1. interstitial H near the GeO2/Ge(001) interface, 4.2 Å into Ge from interface 1, 2 Ge bonds at q = +1, 1 Ge bonds at q = -1: TASK (remark: one site in one model; its rebonding leaves an atom further out short of a bond; the same calculation in HSE06 missed its lab check) effective electron correlation energy, U_eff, of the defect in charge state 0 0.14 eV
2. β-Si3N4, Al_i, defect charge of +3: DFT (r2SCAN) distance between Al and its 6 nearest N neighbours 2.27 angstrom, harmonic aluminum–nitrogen stretch constant for the 6 closest nitrogen atoms -1.8 eV/Å²
3. SiO2(101) surface (α-cristobalite) bearing 4.9 OH/nm² as single silanols, reaction O-MoCl4* + AlEt3 → O-MoEtCl3* + AlEt2Cl (ligand swap with a co-reactant; following O-H* + MoCl5 → O-MoCl4* + HCl; the grafted Mo is bonded to one O of the surface), periodic surface cell, 1.63 nm²: r2SCAN+rVV10 Mo-C internuclear distance across the new bond in the optimized product structure 2.13 angstrom
4. α-Al2O3 (#167), Si_Al, defect charge of +1: DFT (PBEsol) on-site IFC of Si (softest axis) 25.8 eV/Å², Si self-force constant in the principal direction of intermediate stiffness 28.2 eV/Å², maximum principal value of the onsite force-constant tensor Φii of the silicon atom 28.2 eV/Å²
5. gaseous AuMe3(PMe3), name: trimethyl(trimethylphosphine)gold: ωB97M-V//ωB97X-D3(BJ) C 2p contribution to the hole orbital after ionisation without geometry relaxation 85 %, C 2s contribution to the hole orbital after ionisation without geometry relaxation 7 %, share of the vertical-ionization hole orbital not accounted for by the isolated atoms' occupied shells 4 %, root-mean-square orbital radius r_rms of the electron removed by vertical ionization 2.2 angstrom
6. diamond cubic Si (#227), N_i, charge +1, C2v symmetry, local vibrational mode: the highest of 2, mainly a stretch of Si-N: HSE06 at r2SCAN's lattice vibrational wavenumber in the harmonic approximation using a cell with 64 sites and a single k point 898 cm-1
7. aqueous-phase hydrolysis of the Si-O linkage by water in the Si(OH)3-OSi(OH)F2 cluster representing SiO2, associative mechanism, in pure water, 3 extra water molecules treated explicitly: ωB97M-V/SMD//B3LYP-D4 (remark: this method missed its lab check) Gibbs free energy of association of the separated reactants into the reactant complex at 25 °C 0.3 kJ/mol, ΔG(separated reactants → intermediate adduct) at 25 °C 67.9 kJ/mol, G(product complex) − G(separated reactants) at 25 °C 11.8 kJ/mol
8. (001)-oriented silicon with an otherwise bare 2×1 surface and rebonded SB step edges, reaction H* + H* → H2(g) (recombinative desorption) at the two atoms of the upper terrace's last dimer (Si-H and Ge-H), periodic surface cell, 4.73 nm²: r2SCAN+rVV10 (remark: other bonds change too; the steps were kept buckled, though a level form with spins is lower in some methods) zero-point vibrational contribution to the energy of reaction to the separated products -0.15 eV
9. interstitial O near the interface of a-SiO2 on a-InGaZnO4 (interface model 2), in a-InGaZnO4, 1.1 Å from interface 2, bonded to 2 In + 1 Zn for q = +2 and 2 In + 1 Zn for q = -2: TASK (remark: one site in one model; the defect moves or rebonds away from this site; the same calculation in HSE06 missed its lab check) effective electron correlation energy, U_eff, of the defect in charge state +1 0.69 eV
10. one Cl atom replacing one Si atom 0.4 Å under the Si-terminated (10-12) face of NbSi2, Cl shifts off the site during geometry optimization: r2SCAN+rVV10 on rescaled rev-vdW-DF2 geometries (remark: the same calculation in rev-vdW-DF2 missed its lab check on pure metals) energy to replace one silicon atom with chlorine, referred to gaseous HCl less half a molecule of H2 and to solid silicon -1.20 eV, solute segregation energy (zero at the corresponding site 4.1 Å deep, negative where this site is more stable) -4.08 eV
11. lone sodium adatom on suspended monolayer 1H-MoTe2 with one oxygen dopant replacing an Te atom of the upper face, adsorbed from below: r2SCAN+rVV10 electrons lost by Na according to Bader charge analysis 0.88 e, Hirshfeld spin population of Na, N↑ − N↓ 0.00 Bohr magnetons, total magnetization 1 Bohr magnetons, nearest-neighbor Na–Te distance 3.04 angstrom
12. monoclinic (P21/c) HfO2 with Al on 6.25% of the cation sites, Sc on 6.25% of the cation sites and compensating vacancies on 3.12% of the O sites, stress-free, one quasi-random Hf28Al2Sc2O62 cell: r2SCAN+rVV10 mean Bader charge on Al atoms 2.59 e, mean Bader charge on Hf atoms 2.71 e, mean Bader charge on Sc atoms 2.13 e, mean Bader charge on O atoms -1.38 e
13. wurtzite GaN with B on 16.7% of the cation sites, (0001) film at -3% biaxial strain, one quasi-random Ga40B8N48 cell, uniform polarization reversal through the layered hexagonal structure: HSE06 on r2SCAN+rVV10 geometries theoretical bandgap (at the transition state) 3.20 eV
14. gaseous MoOCl(NMe2), name: chloro(dimethylamido)oxomolybdenum: B2GP-PLYP-D3(BJ)//ωB97X-D3(BJ) (remark: the singlet is spin-contaminated, so the true gap may differ much; a ground state's spin is unsure) ΔE(triplet → singlet) excluding zero-point energy 0.07 eV
15. C54 TiSi2(001) / 2.6 O atoms per nm² / bcc Mo(110) junction, layers listed bottom to top, 4:11 surface-cell match, strain up to 2%, close-packed rows of each crystal rotated 13° from those of the previous one, a < b < c setting: DFT (r2SCAN) (remark: this method missed its lab check; an idealized interface; it has moments that may be an artifact) smallest work of separation among the possible fracture planes 2.17 J m-2
16. F on O's site in amorphous In-Ga oxide (In:Ga = 1:2), at an O site originally bonded to Ga at 1.89 Å, Ga at 2.10 Å, In at 2.21 Å, In at 2.24 Å: HISS (remark: a learned potential made the glass; not checked against measurements; one site in one model; includes a lasting rearrangement of the glass) (−/+) charge transition level below the CBM -0.38 eV
17. w-Ga0.75Sc0.25N:In with In at 12.5% of cation sites, zero pressure, single Ga30Sc12In6N48 SQS realization, lowest switching path found with all atoms free to move independently, 48 f.u.: DFT (LDA) (remark: not checked against measurements) barrier height for polarization switching 91.5 meV per formula unit
18. quartz-type GeO2, Hf_Ge, chemical potentials referenced to the elemental phases: hybrid DFT (HSE06) (remark: a hybrid suits this metal reservoir poorly; not checked against measurements) defect formation energy with EF halfway between the VBM and CBM -4.56 eV, most stable charge state with the Fermi level at midgap 0.00 e, defect formation energy of the 0 charge state for EF at the valence band edge -4.56 eV
19. B:AlN (layered hexagonal, held planar, 25 cat.% B, full dopant columns along [0001]), supercell of Al36B12N48, σij = 0 for all components: r2SCAN+rVV10 volume per cation 18.11 Å3, c/a ratio 1.457
20. bare Ru(0001) slab, reaction Ru(acac)2(CO)2 → C12H13O6Ru* + H* (by C-H scission; Ru(acac)2(CO)2 = bis(acetylacetonato)dicarbonylruthenium), in-plane cell area 1.57 nm², pressure of the gas 10 Pa: transition-state theory on r2SCAN+rVV10 (remark: this method missed its lab check on sticking probabilities; with estimated vibrations) log10(k_−1/s⁻¹) for the reverse step at 250 °C 3.0, log10 of the reactive sticking probability at 250 °C 0.0
21. cubic Fe (#229), brittle cleavage along a (110) sheet of Ni solutes occupying Fe lattice sites, Ni coverage 4.55 atoms nm⁻² or 1 per 4 primitive 1×1 cells, no net cell charge, cleavage through a 1.97 Å interlayer gap: DFT (PBEsol) (remark: not checked against measurements) change in work of separation per Ni solute atom vs. the undoped crystal, without surface relaxation -0.55 eV, critical cleavage stress σc for rigid separation 37.3 GPa, relative change in peak traction with respect to the pure crystal -7.7 %
22. Si–N bond cleavage in Si(CH3)2(NH2)-NHSiH3 (a cluster model of SiCN) by HF together with H3O⁺ in aqueous solution, 3 additional explicit water molecules, 1 M preassociated etchant, associative pathway: r2SCAN-D4/SMD//B3LYP-D4 (remark: this method missed its lab check; in ωB97M-V/SMD it lies below a neighboring minimum, so is no barrier from that side) G_rel of the 2nd TS (H transfer, 25 °C, reference: reactants at infinite separation) -49.0 kJ/mol
23. thermal-mode ALD of MoSi2, step 1 MoO2Cl2, step 2 SiH3Cl, on the Si-terminated tetragonal MoSi2(112) growth surface, doses: 10 Pa for 2 s then 100 Pa for 10 s, with 5 s purges: a mean-field microkinetic model on r2SCAN+rVV10//rev-vdW-DF2 (worse than guessing on published processes) (remark: this model missed its lab check; some by-products' volatility is assumed; saturation is unsure, as dense layers rebuild the surface; no growth of MoSi2, with solid SiO2 favoured; that may be false, as this functional puts deposition too far uphill) net growth per cycle of molybdenum at a deposition temperature of 300 °C 0.00 atoms/nm², net growth per cycle of silicon at a deposition temperature of 300 °C 0.00 atoms/nm², net growth per cycle of molybdenum at a deposition temperature of 400 °C 0.00 atoms/nm², net growth per cycle of silicon at a deposition temperature of 400 °C 0.00 atoms/nm²
24. a free-standing (100) film of 8 cation layers cut from rock salt (Fm-3m) MgO, 2×2 cell, with 4 HF taken up on each face per 35 Å² cell: r2SCAN+rVV10 (remark: not checked against measurements; it may have no barrier to the lower form; sensitive to the arrangement of H; only metastable) relative change in interlayer spacing from the bulk value for cation layers 7 and 8 (layer 1 at the face with the higher vacuum level) 17.8 %